CH$_3$Cl* dissociation into CH$_3$* and Cl* on the Si-terminated C49-TiSi$_2$(021) surface (a < c < b) by RPBE//rev-vdW-DF2 => activation energy (E$_a$) relative to the adsorbed reactant state 0.68 eV, transition-state level on the energy profile, with the gas-phase reactant as zero 0.75 eV
the reaction CH2NCH* → CH2NC* + H* on Ni-terminated δ-Ni2Si(100) (axes b < a < c) by RPBE//rev-vdW-DF2 => activation energy (E$_a$) relative to the adsorbed reactant state 1.10 eV
Cl-transfer step from adsorbed SiCl$_3$CH$_3$ to the Ir(111) surface, SiCl$_3$CH$_3$* → SiCl$_2$CH$_3$* + Cl* by optB88-vdW//rev-vdW-DF2 (remark: the same calculation in rev-vdW-DF2 missed its lab check) => activation energy (E$_a$) relative to the adsorbed reactant state 0.52 eV, transition-state level on the energy profile, with the gas-phase reactant as zero -0.09 eV
B-transfer step from adsorbed BBB to the Rh(211) surface, BBB* → B2* + B* by rev-vdW-DF2 (remark: this method missed its lab check; the surface itself rearranges; the saddle has no imaginary mode on a rigid slab) => activation energy (E$_a$) relative to the adsorbed reactant state 0.24 eV
reaction Ru(tmm)(CO)3* → Ru(CH2C(CH)CH2)(CO)3* + H* on Ru(0001) precovered with 3.8 NH per nm², 1.59 nm² cell, tmm: trimethylenemethane by rev-vdW-DF2 (remark: this method missed its lab check on clean surfaces' barriers; an adsorbed state may be short-lived) => activation energy (E$_a$) relative to the adsorbed reactant state 0.38 eV
splitting of chemisorbed Si$_3$H$_8$ into adsorbed SiH$_3$SiHSiH$_3$ and a hydrogen adatom on Si-terminated MoSi$_2$(112) with the tetragonal structure by rev-vdW-DF2 (remark: this method missed its lab check) => activation energy (E$_a$) relative to the adsorbed reactant state 0.38 eV, transition-state level on the energy profile, with the gas-phase reactant as zero -0.16 eV
reaction MoH2(Cp)* → MoH2* + (Cp)* on Mo(111) by rev-vdW-DF2 (remark: this method missed its lab check) => activation energy (E$_a$) relative to the adsorbed reactant state 0.86 eV
CH$_3$C(C)O* → CH$_3$CC* + O* step on ruthenium/silicon-terminated CsCl-type RuSi(110) by r²SCAN+rVV10//rev-vdW-DF2 (remark: the same calculation in rev-vdW-DF2 missed its lab check; the barrier may be far too high, as the path may not begin at the reactant's lowest pose) => activation energy (E$_a$) relative to the adsorbed reactant state 0.67 eV
SiH$_3$N(CH$_3$)$_2$(ads) → N(CH$_3$)$_2$(ads) + SiH$_3$(ads) on Mo$_5$Si$_3$(110) with Si termination by r²SCAN+rVV10//rev-vdW-DF2 (remark: the same calculation in rev-vdW-DF2 missed its lab check; further bonds break past the saddle) => activation energy (E$_a$) relative to the adsorbed reactant state 0.58 eV, transition-state level on the energy profile, with the gas-phase reactant as zero -1.06 eV
reaction acac* → CH3C(CH)O* + CH3CO* on Ni/Si-terminated NiSi(111), acac: acetylacetonate by rev-vdW-DF2 (remark: this method missed its lab check; the barrier may be too low, as DFT didn't follow the whole path) => activation energy (E$_a$) relative to the adsorbed reactant state 0.75 eV
the reaction CH3N(CH3)CH2CH2NCH3* → CH3N(CH3)CH2CHNCH3* + H* on Si-terminated CoSi2(111) by optB88-vdW//rev-vdW-DF2 (remark: the same calculation in rev-vdW-DF2 missed its lab check) => activation energy (E$_a$) relative to the adsorbed reactant state 1.09 eV
elementary step CH$_3$OH* → CH$_2$OH* + H* at the Al/Ni-terminated (110) surface of NiAl by rev-vdW-DF2 (remark: this method missed its lab check) => activation energy (E$_a$) relative to the adsorbed reactant state 1.38 eV, transition-state level on the energy profile, with the gas-phase reactant as zero 0.67 eV
the reaction Al(CH2CHCH2)(N(CH3)2)* → Al(N(CH3)2)* + CH2CHCH2* on Al/Co-terminated CoAl(110) by rev-vdW-DF2 (remark: this method missed its lab check) => activation energy (E$_a$) relative to the adsorbed reactant state 0.21 eV
reaction Ti(cyclo[CCHCHCHCHCH])(C6H6)* → Ti(C6H6)* + cyclo[CCHCHCHCHCH]* on Al-terminated γ-TiAl(110) by RPBE//rev-vdW-DF2 (remark: the program warned about an electronic state) => activation energy (E$_a$) relative to the adsorbed reactant state 0.11 eV
CH$_2$OH* → CHOH* + H* on the Al-terminated RuAl(100) surface by RPBE//rev-vdW-DF2 => activation energy (E$_a$) relative to the adsorbed reactant state 2.07 eV
scission of surface-bound Ir(CO)$_3$ into surface-bound Ir(CO)$_2$ and CO on the Al/Ir termination of IrAl(110) by RPBE//rev-vdW-DF2 => activation energy (E$_a$) relative to the adsorbed reactant state 0.10 eV
the reaction BH2* → BH* + H* on W(110) by RPBE//rev-vdW-DF2 => activation energy (E$_a$) relative to the adsorbed reactant state 0.34 eV
reaction C2* → 2 C* on Mo/N-terminated β-Mo2N(001) by rev-vdW-DF2 (remark: this method missed its lab check; the saddle has no imaginary mode on a rigid slab; a lower path, on which other bonds change too, may exist) => activation energy (E$_a$) relative to the adsorbed reactant state 1.86 eV
the reaction C2H6* → 2 CH3* on Co/Si-terminated CoSi(100) by optB88-vdW//rev-vdW-DF2 (remark: the same calculation in rev-vdW-DF2 missed its lab check) => activation energy (E$_a$) relative to the adsorbed reactant state 2.23 eV, transition-state level on the energy profile, with the gas-phase reactant as zero 1.83 eV
surface reaction cyclo[CH(SiH)CHCHCHCH]* → (C5H5)* + SiH* over the Si-terminated (10$\bar{1}$2) plane of TaSi$_2$ by RPBE//rev-vdW-DF2 => activation energy (E$_a$) relative to the adsorbed reactant state 0.54 eV
breakup of an adsorbed H$_2$ molecule into 2 surface-bound hydrogen atoms on the Si-terminated (011) face of PtSi (unit cell edges b < a < c) by optB88-vdW//rev-vdW-DF2 (remark: the same calculation in rev-vdW-DF2 missed its lab check) => activation energy (E$_a$) relative to the adsorbed reactant state 0.50 eV, transition-state level on the energy profile, with the gas-phase reactant as zero 0.43 eV